Calculated properties

When a surface Cu atom (bonded to 2 H and 7 Cu; 0.2 Å above the adsorbate-free surface's top heavy atom) beside the adsorbed product of the step H2 → H* + H* (H2 dissociates at a bond to H) on pristine Cu(110) (coverage 0.93 × 10¹⁴ cm⁻²) is calculated with r2SCAN+rVV10 (remark: the product may have lower forms), the interatomic distance between bonded Cu and H atoms is 1.64 angstrom, the Cu-Cu bond length (min) is 2.48 angstrom and the largest bonded Cu–Cu distance is 2.59 angstrom.